Computed values

| Formula | Space group | System | Method | Remark | Result |
|---|---|---|---|---|---|
| t-PbZr0.5Ti0.5O3(001) (space group P4mm) between TiN(001) electrodes in short circuit | - | 16 cation planes thick, ending in (Zr,Ti)O2 below and PbO above, ordered alloy, rock-salt TiN strained to fit the film, abrupt single-domain model, at the bottom electrode | r²SCAN+rVV10 | this method missed its lab check; the electrode is strained by up to 5.5%; sensitive to spin; carriers spilled into the film in r2SCAN+rVV10, so barriers and fields reflect a pinned band edge, not the interface; includes any change in the interface's bonding | effective screening length 0.033 Å |
| HfZrO4 | No. 7 | S(O), at an O site coordinated by 2 Hf and 1 Zr (mean distance 2.11 Å), magnetic moment 1 μB in charge state +1 and 0 μB in charge state 0 | HISS + one-dimensional multiphonon theory with HSE06 coupling | one charge is never the lowest (negative U); the host also self-traps holes; such values missed their lab check badly, and real capture can be far faster | direct multiphonon capture cross-section at 300 K (hole capture at charge 0) 3.7e-18 cm² |
| α-cristobalite SiO2(101) with 4.9 single silanols per nm² | - | C atom (in a molecule with no bond to the surface; bonded to O and 2 C; one of 4 alike) of intact adsorbed Pd(acac)2, coverage 0.61 per nm² | r²SCAN+rVV10 | - | bond length C-O 1.28 Å; shortest bond length C-C 1.40 Å; longest bond length C-C 1.49 Å; height above the adsorbate-free surface's top heavy atom 1.9 Å |
| beta-Ga2O3 | - | V(Ga)-Hf(Ga) complex, Ga sites: CN = 4 to O, d_avg = 1.84 Å, and CN = 4 to O, d_avg = 1.84 Å, M = 1 μB (q = -1), 0 μB (q = -2), metastable at q = -2 | DD-r²SCAN | it has rearranged away from the named sites; one charge is never the lowest (negative U); such barriers missed their lab check, and real ones can be far lower | classical capture barrier from the configuration-coordinate curves (electron capture at charge -1) 0.22 eV; Marcus capture barrier (electron capture at charge -1) 0.23 eV |
| zincblende BN | - | Mn(B), total spin moment of 2 μB in the +2 charge state and 1 μB in the +1 charge state | DD-r²SCAN | such values missed their lab check | vertical emission energy if radiative (electron capture at charge +2) 5.53 eV; vertical photoionization energy (electron release from charge +1) 6.24 eV; vertical emission energy if radiative (hole capture at charge +1) 0.43 eV; vertical photoionization energy (hole release from charge +2) 1.15 eV |
| CaF2 | Fm-3m | interstitial K, in the lowest form on its migration path | HSE06 | not checked against measurements | isotropic principal value of the elastic dipole (positive if it expands the crystal) (charge +1, Fermi level at the valence band top) 11.2 eV |
| MgO | - | N(O)-Li(Mg) complex, charge -1, spin 1/2, about C4v symmetry, nucleus: N with 5 Mg at 2.10 to 2.14 Å and 1 Li at 2.23 Å, part of the defect and with the most spin | r²SCAN on HSE06 geometries | in a test radical the isotropic part was over 25% off the all-electron value | isotropic ¹⁴N hyperfine coupling a 37.3 MHz; axial ¹⁴N hyperfine coupling b (A∥ = a + 2b) 36.3 MHz |
| amorphous TiO2 | - | one triplet O2 molecule, at one cell's bottleneck, centred 1.35 Å from the nearest atom of the undisturbed glass, closest contact O to Ti 2.16 Å | PBE0-D3(BJ) on r²SCAN+rVV10 geometries | not checked against measurements; a learned potential made the glass; bonds of the glass change; the search can miss sites where the gas takes an electron or reacts; what the saddle joins is unconfirmed; the gas is partly an ion, which semilocal DFT favours; some of the gas's spin passes to the glass; the barrier is only a lower bound for its path; a lower path may be missing; the top is approximate, as no saddle converged | barrier to permeation (highest point of the easiest path through the glass, relative to the free gas) 3.95 eV; barrier to diffusion (highest point of the easiest path through the glass, relative to the lowest site) 3.26 eV |